r2SCAN ΔSCF run on diamond-cubic Ge, Cu_Ge, at the measured lattice, charge -3, atom: Ge with 1 Cu at 2.28 Å and 3 Ge at 2.45 to 2.46 Å, 2.3 Å from the defect (remark: such values missed their lab check; one k-point can split like atoms by about 0.3 eV) finished: ΔBE(Ge 2p) vs. defect-free bulk = -1.27 eV, initial-state Ge 2p binding-energy shift with respect to the pristine crystal = -1.28 eV, final-state contribution to the Ge 2p core-level shift relative to the perfect crystal = 0.01 eV